First-principles data

crystal & space group & theory & bulk modulus [GPa] \\
\hline
Ca$_{2}$Cu$_{3}$Ge$_{4}$Ru & P$\bar{4}$m2 & r²SCAN & 96 \\
AgNiZn$_{6}$ & P4/mmm & r²SCAN & 116 \\
Cu$_{2}$GaSc & P6$_{3}$/mmc & r²SCAN & 116 \\
CrNi5Zn4 & P4/mmm & r²SCAN & 168 \\